DFT results

HSE06+D3(BJ) gives a two-dimensional (2D) nanosheet of Nb5Se2 [I4/mmm, No. 139] (1L) (remark: doubtful: it includes the strain energy of another functional's geometry) an energy of formation of -0.40 eV per atom.

r2SCAN gives CaZnGa3 [I4mm] a volume of 19.1 Å³ per atom.

N12 gives Sc2ZrCoCu2Al3 [Amm2, No. 38] a density of states within about 0.4 eV of the Fermi level of 0.891 states/eV per atom.

HLE16 gives Rb4Ag2PAs [Amm2, No. 38] (remark: doubtful) a hole mass (harmonic mean over directions) of 3.473 m_e.

HSE06 gives the (100) surface of HfAuAg [P4/nmm] (8.6 Å film) a calculated band gap of 0.00 eV.

PBEsol predicts that substitutional Sn on the Al site (SnAl) in SrGa3Al4 [P4/mmm, No. 123] (1-in-16 replacement) has a density of states within about 0.4 eV of the Fermi level of 0.294 states/eV per atom.

PBEsol predicts that LiCNS(010) [Pnma, No. 62] (9.1 Å slab) has a calculated band gap of 3.69 eV.

PBEsol predicts that Pd2Au3Sn2(010) [C2/m, No. 12] (7.0 Å slab) has a mean distance to the nearest neighbour of 2.717 Å, a distance between the film's outermost nuclei of 4.998 Å and a shortest distance between two atoms of 2.633 Å.

PET-MAD-S 1.6+D3(BJ) (machine-learned potential) gives Rb2ZrCl4Br2 [I4/m, No. 87] an energy of formation of -2.26 eV per atom.

optB88-vdW predicts that Ba2Ca7 [P-31m, No. 162] (remark: doubtful: it includes the strain energy of another functional's geometry) has an energy of formation of 0.04 eV per atom.

EV93 predicts that a neutral Ni-site vacancy (VNi) (site 1 of 2) in Sc5PdNi4 [P4/mmm, No. 123] (calculated in a cell of 40 atoms) has a density of states within about 0.4 eV of the Fermi level of 0.720 states/eV per atom.

PBEsol gives substitutional In on the Si site (InSi) in hafnon (hafnium silicate) (1-in-8 replacement) (remark: doubtful: the moment doesn't fit the electron count, so bands are partly filled on this k-mesh) a net spin moment of the cell of 0.858 μB and a largest spin moment on one atom of 0.081 μB.

r2SCAN+D3(BJ) predicts that a two-dimensional (2D) nanosheet of Nb3S4 [P-3m1, No. 164] (2-layer stack) has a cleavage energy of 0.51 J/m².

WC gives a neutral vanadium-site vacancy (v_V) (site 1 of 4) in ZrTa3V8 [P3m1, No. 156] (supercell size: 36 atoms, reference: pure elements) (remark: doubtful: it includes the strain energy of another functional's geometry) a defect formation energy of 2.68 eV.

HSE06 predicts that Mg3MoN4 [Pmn2_1, No. 31] has a calculated widest gap near the Fermi level of 4.258 eV and a calculated gap between filled and empty levels of 4.258 eV.

r2SCAN+rVV10 gives BaSrCuGe [R3m, No. 160] a volume of 34.8 Å³ per atom.

vdW-DF3-opt1 gives V2Mo5(001) [C2/m, No. 12] (13.6 Å slab) a calculated band gap of 0.00 eV.

HSE06 gives Cu5GaAl2(100) [I4/mmm, No. 139] (6.3 Å slab) a calculated band gap of 0.00 eV.

HSE06 predicts that substitutional Sn on the Ge site (SnGe) (6-fold site) in LaOsGe3 [I4mm, No. 107] (16.7% Sn-doped) has a density of states within about 0.4 eV of the Fermi level of 0.299 states/eV per atom.

HSE06 predicts that substitutional Sn on the Ga site (SnGa) (5-fold site) in Fr2Ga3 [Fmmm, No. 69] (1-in-18 replacement) (remark: doubtful: it includes the strain energy of another functional's geometry) has a substitution energy of 0.38 eV.

PBEsol gives substitutional Cl on the O site (ClO) in Zr3Al2O [P4_132, No. 213] (1-in-4 replacement) a density of states within about 0.4 eV of the Fermi level of 0.477 states/eV per atom.

PBEsol predicts that TiWP2 [P-3m1, No. 164] has a lowest optical phonon at the zone centre (negative if imaginary) of 205.5 cm⁻¹.

MACE-MPA-0 (machine-learned potential) gives substitutional Gd on the In site (GdIn) in alpha-copper indium diselenide (1-in-8 replacement) a substitution energy of -2.17 eV.

r2SCAN gives a neutral Se vacancy (next to 1 Cu and 2 Sb) in BaCu2Sb2Se6 [P-1] (33-atom cell, from the pure elements) a defect formation energy of 1.05 eV.